Pb₂Y₂ZnW₂O₁₂ (#148), (0001) biaxial strain, ε = -0.5% | DFT (PBEsol) | theoretical band-gap energy 2.5 eV